First-principles data

Task: estimate the PBE+D3(BJ) result for SnVS2Se2 [C2/m, no. 12].
Answer: density of states within about 0.2 eV of the Fermi level 0.559 states/eV per atom, spin polarisation near the Fermi level 48.31 % and largest spin moment on one atom 0.914 μB

Task: estimate the DFT-PBE result for the (010) surface of NiCuAl [Imm2] (9.8 Å film).
Answer: density of states within about 0.2 eV of the Fermi level 0.520 states/eV per atom

Q: What does DFT-r2SCAN give for In2CO [P3m1, no. 156]?
A: The density of states within about 0.2 eV of the Fermi level is 0.175 states/eV per atom.

Task: estimate the DFT-r2SCAN result for AlInPSb [R3m, no. 160].
Answer: density of states within about 0.2 eV of the Fermi level 0.022 states/eV per atom

Task: estimate the DFT-PBE result for a (001) film of HfNi (about 10 Å thick).
Answer: density of states within about 0.2 eV of the Fermi level 0.804 states/eV per atom

Q: What does revPBE give for a (10-10)-oriented surface of Re2N [P63/mmc, no. 194] (5.0 Å thick layer)?
A: The density of states within about 0.2 eV of the Fermi level is 0.544 states/eV per atom.

Task: estimate the DFT (LDA) result for TiSSe [P3m1, no. 156].
Answer: density of states within about 0.2 eV of the Fermi level 0.280 states/eV per atom

Task: estimate the DFT-PBE result for CoSBr [Pmmn].
Answer: density of states within about 0.2 eV of the Fermi level 0.300 states/eV per atom

Task: estimate the PBE+D3 result for a (10-11)-oriented surface of Sn4P3 [R-3m, no. 166] (3.5 Å thick layer) (remark: doubtful).
Answer: density of states within about 0.2 eV of the Fermi level 0.307 states/eV per atom

Q: What does DFT-PBEsol give for Hf4ZrN5 [Immm]?
A: The density of states within about 0.2 eV of the Fermi level is 0.284 states/eV per atom.

Task: estimate the DFT (LDA) result for a (100)-oriented surface of rutile VO2 [P42/mnm, no. 136] (11.4 Å thick layer) (remark: doubtful).
Answer: density of states within about 0.2 eV of the Fermi level 0.672 states/eV per atom

Task: estimate the DFT-PBE result for a (100)-oriented surface of epsilon-SnAg3 [Pmmn, no. 59] (9.8 Å thick layer).
Answer: density of states within about 0.2 eV of the Fermi level 0.260 states/eV per atom

Task: estimate the WC result for PdTiSi2 [Pmn21, no. 31].
Answer: density of states within about 0.2 eV of the Fermi level 0.436 states/eV per atom

Task: estimate the DFT-PBE result for a (010)-oriented surface of alpha-PdBi2 (4.3 Å thick layer).
Answer: density of states within about 0.2 eV of the Fermi level 0.572 states/eV per atom

Task: estimate the DFT-PBE result for the (001) surface of In [Fm-3m] (7.2 Å film) (remark: doubtful).
Answer: density of states within about 0.2 eV of the Fermi level 0.394 states/eV per atom

Q: What does DFT-PBEsol give for a (010) film of Ru4Nb3Ta (ca. 12 Å thick, in the ordered crystal's own setting, outermost Nb sites occupied by V)?
A: The density of states within about 0.2 eV of the Fermi level is 0.854 states/eV per atom.